compound  symmetry  case  method  result
Y₂CBr₂  P3̄m1  -  r2SCAN+rVV10  magnetic moment per atom 0.00 Bohr magnetons per atom
Nb3N4  P-6m2  -  DFT-LDA  magnetic moment per atom 0.00 Bohr magnetons per atom
AlVO₄  Cmm2  spin-restricted  r2SCAN+rVV10  computed bandgap energy 1.85 eV
CaHfS₃  Cmcm  -  r2SCAN+rVV10  magnetic moment per atom 0.00 Bohr magnetons per atom